- monoclinic CsKH2S2 (space group Pm, No. 6), (100) plane strained biaxially by +1%: HSE06 computed smallest direct gap 4.021 eV
- rhombohedral Pb2CdSn2S5 (space group R-3m, No. 166), (0001) plane strained biaxially by -0.75%: HSE06 computed smallest direct gap 0.675 eV
- orthorhombic GaAl5As6 (space group C222, No. 21): HSE06 computed smallest direct gap 2.119 eV
- double perovskite LiBa2O6I: HSE06 computed smallest direct gap 4.411 eV
- tetragonal KCuAl2Se4 (space group I-4, No. 82): LC-ωPBE computed smallest direct gap 7.400 eV, elastic constant C11 82.12 GPa, elastic constant C12 44.36 GPa, elastic constant C13 41.23 GPa, elastic constant C33 37.81 GPa, elastic constant C44 14.77 GPa
- cubic caesium hexafluorotitanate (space group Fm-3m, No. 225): HSE06 computed smallest direct gap 7.360 eV, median energy of the optical transitions 14.82 eV
- rhombohedral InGaS2 (space group R3m, No. 160), ε_[0001] = -1%, uniaxial: LDA computed smallest direct gap 0.839 eV
- monoclinic Ag2ZnSiO4 (space group Pc, No. 7), (001)-plane biaxial strain: +3%, cell clamped out of plane: revPBE0 computed smallest direct gap 3.012 eV
- cubic Rb3RhH6 (space group Fm-3m, No. 225), uniaxial strain ∥ [110]: -2.4%, transverse dimensions constant: HSE06 computed smallest direct gap 4.651 eV
- hexagonal LuSH (space group P63/mmc, No. 194): MVS computed smallest direct gap 2.582 eV
- trigonal Ca2SF2 (space group P-3m1, No. 164), +4.5% shear deformation between [0001] and [1-100]: HSEsol computed smallest direct gap 4.633 eV, energy relative to the unstrained cell 5.532 meV/atom, shear stress 2.319 GPa
- monoclinic KNaGe2H6 (space group Pm, No. 6): LDA computed smallest direct gap 2.034 eV